Calculated properties

Task: estimate the r2SCAN meta-GGA result for Ru2PtAgAl6 [Amm2, no. 38].
Answer: formation energy -0.6 eV per atom

Q: What does DFT-LDA give for Fe2NiB2 [P4/mbm] (remark: doubtful)?
A: The shear modulus (Hill average) is 138.7 GPa, the Young's modulus (Hill average) is 363.5 GPa, the elastic constant C11 is 459.7 GPa, the elastic constant C12 is 214.2 GPa, the elastic constant C13 is 282.9 GPa and the elastic constant C33 is 404.0 GPa.

Task: estimate the PET-OMAD-S (machine-learned potential) result for HgZnSeTe [Pmn21] (-1% uniaxial strain along [100]).
Answer: volume 28 Å³ per atom

Task: estimate the DFT (PBEsol) result for delta-Al3Ni2 [P-3m1] (+1.5% shear strain between [1-100] and [0001]).
Answer: density of states within about 0.2 eV of the Fermi level 0.263 states/eV per atom, energy relative to the unstrained cell 0.856 meV/atom and shear stress 1.393 GPa